First-principles data

- hexagonal boron nitride, pair made of a Be-for-B substitution and a Si-for-B substitution, at the measured lattice, charge +1, spin 1/2, about C1 symmetry, nucleus: Be with 3 N at 1.55 to 1.58 Å, part of the defect, 1.58 Å from the atom with the most spin: r2SCAN on HSE06 geometries ⁹Be isotropic hyperfine interaction constant a 3.40 MHz, ⁹Be anisotropic hyperfine parameter b (A∥ = a + 2b) -0.79 MHz, quadrupole interaction constant eQV_zz/h for ⁹Be 2.28 MHz, ∫(ρ↑ − ρ↓) dV over the atom's Voronoi cell -0.004 electrons
- wurtzite gallium nitride, pair made of a Be-for-Ga substitution and the F interstitial, charge -1, spin 1/2, about Cs symmetry, nucleus: Be with 1 F at 1.54 Å and 3 N at 1.80 to 1.82 Å, part of the defect, 3.12 Å from the atom with the most spin: DD-PBE0 on HSE06 geometries ⁹Be isotropic hyperfine interaction constant a 0.66 MHz, ⁹Be anisotropic hyperfine parameter b (A∥ = a + 2b) -0.49 MHz, quadrupole interaction constant eQV_zz/h for ⁹Be 0.82 MHz, ∫(ρ↑ − ρ↓) dV over the atom's Voronoi cell 0.000 electrons
- 2H-aluminum nitride, pair made of a Be-for-Al substitution and an Y-for-Al substitution, charge 0, spin 1/2, about C1 symmetry, nucleus: Be with 4 N at 1.79 to 1.83 Å, part of the defect, 1.83 Å from the atom with the most spin: HSE06 ⁹Be isotropic hyperfine interaction constant a 4.75 MHz, ⁹Be anisotropic hyperfine parameter b (A∥ = a + 2b) -0.83 MHz, quadrupole interaction constant eQV_zz/h for ⁹Be 0.59 MHz, η_EFG 0.13, ∫(ρ↑ − ρ↓) dV over the atom's Voronoi cell -0.005 electrons, l = 0 projected spin population in the atom's PAW sphere -0.003 electrons
- diamond (carbon), pair made of a substitutional As dopant and a substitutional Be dopant, charge 0, spin 1/2, about C3v symmetry, nucleus: Be with 3 C at 1.62 Å and 1 As at 1.89 Å, part of the defect, 1.89 Å from the atom with the most spin: r2SCAN on HSE06 geometries ⁹Be isotropic hyperfine interaction constant a -48.1 MHz, ⁹Be anisotropic hyperfine parameter b (A∥ = a + 2b) -1.18 MHz, quadrupole interaction constant eQV_zz/h for ⁹Be 2.11 MHz, ∫(ρ↑ − ρ↓) dV over the atom's Voronoi cell 0.115 electrons